{"compound": "zirconium silicon telluride (ZrSiTe)", "space_group": "P4/nmm", "system": "+1% (100) biaxial strain, out-of-plane dimension fixed", "method": "PBE+D3(BJ)", "energy relative to the unstrained cell [meV/atom]": 2.561, "mean in-plane stress, positive in tension [GPa]": 1.974}
{"compound": "SnBi2Te4 (tin bismuth telluride)", "space_group": "I-4m2", "system": "+1% axial strain in the [001] direction", "method": "PBE", "energy relative to the unstrained cell [meV/atom]": 0.810, "uniaxial stress, positive in tension [GPa]": 0.748}
{"compound": "Gd3InN", "space_group": "Pm-3m", "method": "PBE", "computed band gap [eV]": 0.00}
{"compound": "AlNbO4", "space_group": "Cmmm", "system": "+1% biaxial strain in the (001) plane", "method": "rSCAN", "mean electron mass [electron masses]": 0.88}
{"compound": "Co2ZrSi2 (cobalt zirconium silicide)", "space_group": "I4/mmm", "method": "PBE", "density of states within about 0.2 eV of the Fermi level [states/eV per atom]": 0.527}
{"compound": "SrAl2PbO6", "space_group": "R32", "method": "LDA", "remark": "doubtful: it includes the strain energy of another functional's geometry", "energy of formation [eV per atom]": -2.66}
{"compound": "indium monotelluride (InTe)", "system": "2D sheet", "method": "HSE06@PBE", "computed smallest direct gap [eV]": 2.126}
{"compound": "silicon carbide (SiC)", "space_group": "P63/mmc", "method": "rSCAN", "remark": "doubtful: it includes the strain energy of another functional's geometry", "energy relative to the R3m structure [meV/atom]": 856.0}
{"compound": "MgAl2TiO6 (magnesium aluminum titanium oxide)", "space_group": "R-3", "method": "PBEsol", "static permittivity": 29.0}
{"compound": "tungsten disulphide (WS2)", "system": "2D sheet", "method": "PBE", "computed band gap [eV]": 2.01}
{"compound": "intermetallic CoCu3Al5", "space_group": "P2/m", "system": "at p = 4 GPa", "method": "SevenNet-0 (machine-learned potential)", "volume [Å³ per atom]": 14.9}
{"compound": "SrZrO2S", "space_group": "P4/mmm", "method": "r²SCAN+D3(BJ)", "computed band gap [eV]": 2.40}
{"compound": "MnFeAs (manganese iron arsenide)", "space_group": "P4/nmm", "system": "+0.5% (001) biaxial strain", "method": "PBEsol", "net moment [μB per atom]": 0.00}
{"compound": "In2PAs", "space_group": "Pmn21", "method": "r2SCAN", "computed smallest direct gap [eV]": 0.543}
{"compound": "cubic MgTi2O4", "system": "-2.4% (001) biaxial strain", "method": "GFN1-xTB (tight binding)", "volume [Å³ per atom]": 9.1}
{"compound": "Mg2CdZn2Se5 (magnesium cadmium zinc selenide)", "space_group": "R3m", "method": "PBEsol", "energy of formation [eV per atom]": -0.84}